{"compound": "Si(100)-(2×1), with one F on each dimer atom", "system": "surface Si atom (bonded to F and 2 Si, and to C of the adsorbate; 1.4 Å below the adsorbate-free surface's top heavy atom) beside reacted CoCp(CO)2 (inserted into a surface Si-Si bond), coverage 0.85 per nm²", "method": "PBEsol ΔSCF on r2SCAN+rVV10 geometries", "remark": "its lab check passed, but had no case like this; other products may be lower", "core-level Si 2p3/2 binding energy (from the vacuum level of the adsorbate-free surface, calibrated to one measured line) [eV]": 106.60, "core-level Si 2p3/2 binding-energy shift (relative to the substrate's own line) [eV]": 0.97}
{"compound": "amorphous SiO2 with 4.1 OH per nm²", "system": "Si atom (in SiH; bonded to H, and to 3 O of the surface) of the adsorbed product of the step O-H* + (O)2SiHCl* → (O)3SiH* + HCl (earlier: SiHCl3 binds at O-H and loses Cl as HCl, then the grafted group loses Cl as HCl to another O-H), coverage 0.69 per nm²", "method": "HSE06 ΔSCF on r2SCAN+rVV10 geometries", "remark": "its lab check passed, but had no case like this; one small patch, and a learned potential made the glass; the surface is metastable, as it has a lower form; the product may have lower forms", "core-level Si 2p3/2 binding energy (from the vacuum level of the adsorbate-free surface, calibrated to one measured line) [eV]": 108.78, "core-level Si 2p3/2 binding-energy shift (relative to the substrate's own line) [eV]": -0.13}